{"formula": "Ba2RuTaO6", "sg": "P4/mmm", "case": "+2% equibiaxial strain in (001)", "xc": "PET-OMat-S (machine-learned potential)", "volume [Å³ per atom]": 14.2}
{"formula": "tin(IV) selenide", "case": "2D sheet", "xc": "PBE", "lowest optical phonon at the zone centre (negative if imaginary) [cm⁻¹]": -85.81}
{"formula": "BaPbAsI", "sg": "Pmm2", "xc": "GW (G₀W₀@PBE)", "computed band gap [eV]": 0.76}
{"formula": "rock-salt zinc(II) oxide", "case": "+4.5% biaxial strain in (001), no Poisson relaxation", "xc": "HSE06@PBE", "computed band gap [eV]": 1.89, "experiment": "unstrained ZnO (hexagonal): band gap = 3.3 eV (4 K, direct)"}
{"formula": "RbLiBa2Cl6", "sg": "P4/mmm", "case": "at 3 GPa", "xc": "PBE", "volume [Å³ per atom]": 38.0}
{"formula": "zinc pyroarsenate", "sg": "C2/m", "xc": "r2SCAN", "computed smallest direct gap [eV]": 3.121}
{"formula": "SnSi5C6", "sg": "P3m1", "case": "-2.4% biaxial strain in (0001), no Poisson relaxation", "xc": "PBEsol", "energy relative to the unstrained cell [meV/atom]": 22.97, "mean in-plane stress, positive in tension [GPa]": -14.28}
{"formula": "YHF", "sg": "F-43m", "case": "pressure: 4 GPa", "xc": "LDA", "remark": "doubtful; without LO-TO splitting", "highest zone-center phonon frequency [cm⁻¹]": 1031}